glassy In0.44Sn0.29Hf0.22Zn0.05Ox was studied in r²SCAN+rVV10 (remark: a learned potential made the glass), where its mass per unit volume equals 7.385 g/cm^3, its elastic modulus equals 126 GPa, its average cation coordination equals 5.89, its average nearest-neighbor bond length equals 2.117 angstrom and its energy of formation from the elements equals -2.23 eV atom⁻¹.